DFT results

Within r2SCAN meta-GGA, the (021) surface of Mn3Co [Cmcm] is found to have a surface energy σ of 1.97 J m-2.
The (001) surface of Mn6CoGe [Amm2] was studied in r2SCAN meta-GGA, where its surface energy σ equals 1.50 J m-2.
A (110) slab of cubic GeBr2 [Fd-3m] was studied in r2SCAN meta-GGA, where its surface energy σ equals 0.07 J m-2.
The (100) surface of Mn2IrPt [P4/mmm] was studied in r2SCAN meta-GGA, where its surface energy σ equals 2.36 J m-2.